Computed values

According to Boltzmann equation in PET-MAD, on a structure that the potential relaxed and DFT didn't, GaCsOBr2 [Pbcm, No. 57] (temperature: 300) has an orientationally averaged κph at T = 300 K from the BTE with MLIP force constants of 0.77 W/mK, a highest principal lattice thermal conductivity at 300 K from the Peierls–Boltzmann equation with a machine-learned force field of 1.42 W/mK, a min. principal κL (300 K, BTE, MLIP) of 0.42 W/mK, a ratio of κL along the most conductive direction to that along the least conductive at 300 K (Boltzmann transport, ML interatomic potential) of 3.36, a MLIP-BTE average κ_lat at 300 K with no isotope scattering of 0.78 W/mK and a mean frequency-normalised phonon linewidth at 300 K from MLIP-based Boltzmann transport of 3.4 %. At the r2SCAN meta-GGA level, magnesium orthotellurate [R-3, No. 148] shows a calculated energy gap of 4.00 eV. At the r2SCAN meta-GGA level, Ba2SrNbO6H [P1, No. 1] shows an electronic contribution to the dielectric constant from r2SCAN of 3.81. According to an optimally tuned hybrid with spin-orbit coupling, barium lead chloride (BaPb3Cl8) [Pm-3m, No. 221] has a calculated energy gap of 4.81 eV. According to HSE06 hybrid DFT, AlZn2SbN4 [I-4, No. 82] has a calculated energy gap of 2.39 eV. According to r2SCAN+rVV10, Pb2SnF6 [P2/c] has a formation energy of -2.55 eV atom⁻¹. According to DFT (PBEsol), HfLuSbTe [R3m, No. 160] has a formation energy of -0.72 eV atom⁻¹. At the DFT (PBEsol) level, ScNb3H8 [Pm-3m] shows a bulk resistivity at room temperature of 28.9 micro-ohm cm. According to r2SCAN+rVV10, Sn2SeS3 [R-3m, No. 166] has a calculated Kane energy at the minimum direct band gap of 0.00 eV and a calculated absorption onset offset E_onset − Eg of 0.84 eV. At the r2SCAN meta-GGA level, silver mercury vanadium oxide (Ag3HgVO4) [P1, No. 1] shows an average volume per atom of 15.4 Å^3/atom. At the DD-RSH-CAM with spin-orbit coupling level, K2ZnGeS4 [I-4] shows a calculated difference between the lowest direct and fundamental band gaps (E_dir − Eg) in DD-RSH-CAM of 0.00 eV. According to r2SCAN meta-GGA, AlB2P3O12 [C2] has a static εr of 5.3. According to r2SCAN meta-GGA, CdLi2GeO4 [I-42m, No. 121] has a maximum electromechanical coupling coefficient k_t² of 6.1 %, a maximum longitudinal piezoelectric strain coefficient of 7.4 pC/N, a highest longitudinal piezoelectric stress constant of 0.86 C/m², a highest e31,f of a substrate-clamped film of 1.01 C/m², a maximum longitudinal piezoelectric voltage coefficient of 95.6 mV m/N and a maximum energy harvesting figure of merit e31,f²/ε of 14.7 GPa. At the rev-vdW-DF2 level, Se5S [P2/c] shows a ρ_calc of 4.78 g/cm^3 and a formation energy ΔEcp relative to the most competing phases of 70 meV/atom. At the DD-r2SCANH with spin-orbit coupling level, Sr2SiSeS3 [P2_1, No. 4] shows a calculated energy gap of 4.90 eV. At the r2SCAN meta-GGA level, potassium sulfocyanide [Pmn2_1, No. 31] (remark: without LO-TO splitting) shows a highest-frequency Γ mode without LO–TO splitting of 2087 1/cm.